the Σ7 (321)[-111] symmetric tilt grain boundary in fcc Ir | PBEsol+SOC + Landauer transport (remark: the same calculation in r2SCAN missed its lab check) | Sharvin-corrected specific resistance 0.742 fΩ m² | mean reflection coefficient for electrons 58.7 % | area-normalised Landauer conductance, G/A 0.7901 ×10¹⁵ S/m²